First-principles data

We ran r²SCAN+rVV10 and HSE06 on RbCeSe2 in R-3m and found that its low-frequency dielectric constant is 11.
We ran DFT (r2SCAN) on K3BeF5 in I4/mcm and found that its low-frequency dielectric constant is 6.
When SiO2 in Cc is calculated with DFT (r2SCAN), the low-frequency dielectric constant is 4. Experiment gives SiO2 (phase not stated) a static permittivity of 3.9.
We ran r²SCAN+U and HSE06 on Sr2CoMoO6 in P-1 and found that its low-frequency dielectric constant is 24.
We ran r²SCAN+U and r²SCAN+U+rVV10 on CdCl2-type NiO2 and found that its low-frequency dielectric constant is 12.
We ran r²SCAN+U and PBEsol+U on Sr4Fe2WMoO12 in P-1 and found that its low-frequency dielectric constant is 36.
We ran DFT (r2SCAN) on Y2O2(CO3) in Cmcm and found that its low-frequency dielectric constant is 12.
We ran DFT (r2SCAN) on RbZn4P3 in P4/mmm and found that its low-frequency dielectric constant is 21.
We ran r²SCAN+U and HSE06 on CuMnF6 in R-3 and found that its low-frequency dielectric constant is 6.
We ran r²SCAN and r²SCAN+rVV10 on TlBi2Cl7 in P-1 and found that its low-frequency dielectric constant is 22.
We ran DFT (r2SCAN) on BaLaZnNbO6 in P1 and found that its low-frequency dielectric constant is 39.
We ran r²SCAN and r²SCAN+rVV10 on alpha-CsCl and found that its low-frequency dielectric constant is 7. Measurements on it find a static permittivity of 7.2 (table mostly at 300 K).